Simulation summary

gaseous Mg(SiMe3)2, name: bis(trimethylsilyl)magnesium | binary-encounter-Bethe (BEB) theory on Hartree-Fock orbitals with an ωB97M-V threshold (remark: not checked against measurements) | total electron ionization cross section at 50 eV: 27.7 Å² | total electron ionization cross section at 70 eV: 28.4 Å² | total electron ionization cross section at 100 eV: 26.7 Å² | total electron ionization cross section at 200 eV: 20.3 Å² | total electron ionization cross section at 500 eV: 11.5 Å² | total electron ionization cross section at 1000 eV: 6.86 Å²
gaseous Mo(C2H4), name: (ethylene)molybdenum | binary-encounter-Bethe (BEB) theory on G0W0 levels//ωB97X-D3(BJ) (remark: not checked against measurements) | total electron ionization cross section at 50 eV: 14.2 Å² | total electron ionization cross section at 70 eV: 14.3 Å² | total electron ionization cross section at 100 eV: 13.5 Å² | total electron ionization cross section at 200 eV: 10.3 Å² | total electron ionization cross section at 500 eV: 5.93 Å² | total electron ionization cross section at 1000 eV: 3.56 Å²
gaseous Hf(MeCp)(NMe2), name: (dimethylamido)(methylcyclopentadienyl)hafnium | binary-encounter-Bethe (BEB) theory on G0W0 levels//ωB97X-D3(BJ) (remark: not checked against measurements; a ground state's spin is unsure; spin-contaminated) | total electron ionization cross section at 50 eV: 29.8 Å² | total electron ionization cross section at 70 eV: 30.6 Å² | total electron ionization cross section at 100 eV: 29.2 Å² | total electron ionization cross section at 200 eV: 22.6 Å² | total electron ionization cross section at 500 eV: 13.0 Å² | total electron ionization cross section at 1000 eV: 7.84 Å²